Calculated properties

We ran r2SCAN+U on Ra2CrNbO6 in Fm-3m and found that its 3d orbital population per Cr atom (occupied states) is 4.1, its chromium 3d band centre (filled states only, valence band top at zero) is -2.22 eV, its 4d orbital population per Nb atom (occupied states) is 2.7, its niobium 4d band centre (filled states only, valence band top at zero) is -3.72 eV, its 2p orbital population per O atom (occupied states) is 5.1 and its oxygen 2p band centre (filled states only, valence band top at zero) is -2.38 eV. We ran r2SCAN+rVV10 on rock-salt radium sulphide and found that its minimum radium–sulfur bond distance d_min is 3.29 Å. We ran DFT (r2SCAN) on RhPtCuSn in F-43m and found that its average Bader volume of Rh is 16.4 Å^3, its average Bader volume of Pt is 18.8 Å^3, its average Bader volume of Cu is 11.0 Å^3 and its average Bader volume of Sn is 14.2 Å^3. We ran DFT (r2SCAN) on BiCoSe in P2₁3 and found that its volume per atom is 19.2 Å³/atom.